Calculated properties

Formula & System & Theory & Remark & Electric quadrupole coupling constant C_Q of the O-17 nucleus [MHz] \\
\hline
a-InGaZnO$_4$ (cooling rate 270 K/ps) & O atom (bonded to 2 In, 1 Ga and 1 Zn at 1.96 to 2.23 Å), defect-free, quenched sample 7 & r2SCAN with semicore states & such values missed their lab check; a learned potential made the glass & -4.12 \\